Calculations on the MoSi2(10-11) surface reaction MoO2I2* → MoO2I* + I* (hexagonal crystal structure, Si-terminated slab) with rev-vdW-DF2 (remark: it probably has a faster way to split) yield a Mo-I distance in the transition state (breaking bond) of 3.57 Å, a magnitude of the transition state's imaginary frequency (rigid slab) of 24 cm-1, a net Bader charge on the adsorbate in the transition state of -2.04 e and a zero-point correction to the forward barrier of 0.00 eV.

With rev-vdW-DF2, we obtain for loss of one I atom from adsorbed MoI4 to the surface, forming MoI3* and I*, on Si-terminated Mo3Si(110) (remark: it probably has a faster way to split) a Mo-I distance in the transition state (breaking bond) of 3.29 Å, a magnitude of the transition state's imaginary frequency (rigid slab) of 23 cm-1, a net Bader charge on the adsorbate in the transition state of -0.75 e and a zero-point correction to the forward barrier of -0.01 eV.

With rev-vdW-DF2, we obtain for MoOI3* dissociation to MoOI2* + I* at the (110) surface of molybdenum (remark: the barrier may be too low, as DFT didn't follow the whole path) a Mo-I distance in the transition state (breaking bond) of 3.12 Å, a magnitude of the transition state's imaginary frequency (rigid slab) of 32 cm-1, a net Bader charge on the adsorbate in the transition state of -1.76 e and a zero-point correction to the forward barrier of 0.00 eV.

With rev-vdW-DF2, we obtain for the elementary step Mo(NH)I2* → Mo(NH)I* + I* on β-Mo2N(001) (Mo/N termination) (remark: the program warned about an electronic state) a Mo-I distance in the transition state (breaking bond) of 3.07 Å, a magnitude of the transition state's imaginary frequency (rigid slab) of 14 cm-1, a net Bader charge on the adsorbate in the transition state of -0.97 e and a zero-point correction to the forward barrier of -0.01 eV.